First-principles data

rev-vdW-DF2//r2SCAN+rVV10 run on Ge(110), with one H on each top Ge atom, after adsorbing 8.8 H per nm², removal of one surface atom as GeH3(g), 1.36 nm² cell (remark: not checked against measurements; a rebuilt layer, which a real surface needn't reach; an upper bound) finished: removal energy (at the easiest site found, with any ligands taken from the surface) = 2.53 eV
HSE06//r2SCAN+rVV10 run on silicon (111) surface, initially bare with a (2×2) adatom and rest-atom structure, with 11.7 × 10¹⁴ Br atoms/cm² adsorbed, removal of one surface atom as SiBr2(g), surface unit cell of 1.53 nm² (remark: not checked against measurements; a rebuilt layer, which a real surface needn't reach; an upper bound; this coverage is unstable against its neighbours, or a lower structure was missed) finished: removal energy (at the easiest site found, with any ligands taken from the surface) = 0.54 eV